Computed values

AlH(CH3)2 on Al/Rh-terminated RhAl(110) with 3.0 preadsorbed CH2CHCH2 per nm², 1.01 nm² surface supercell by rev-vdW-DF2 → net Bader charge on the adsorbate 0.26 e, work function change on adsorption 0.27 eV, highest harmonic wavenumber of the adsorbate 3033 cm-1